{"compound": "a Ge vacancy with added 3 H near the interface of pseudomorphic Si0.5Ge0.5 on Si(001)", "system": "3.5 Å into the Si0.5Ge0.5 from interface 1", "method": "TASK", "remark": "one site in one model; shallow levels aren't counted", "q(E_F = E_VBM), Si0.5Ge0.5 [e]": 0.00, "q(E_F = E_CBM), Si0.5Ge0.5 [e]": -1}